- rhombohedral CaTiH6 (R-3m, #166): PBEsol (remark: doubtful: it relaxed to a cell whose proportions differ from the given one's by over 8%) elastic tensor component C11 59.14 GPa, elastic tensor component C12 22.60 GPa, elastic tensor component C13 25.96 GPa, elastic tensor component C33 179.0 GPa, elastic tensor component C44 11.41 GPa
- TiCuSiP (P4/nmm), on the lattice of ZrCuSiP: HSE06 theoretical E_gap 0.00 eV
- hexagonal Cd4ZnGaN2 (P-6m2, #187): r2SCAN density of states within about 0.2 eV of the Fermi energy 0.325 states/eV per atom
- orthorhombic MoNbS4 (Pmmn, #59): rVV10 bulk modulus B 54 GPa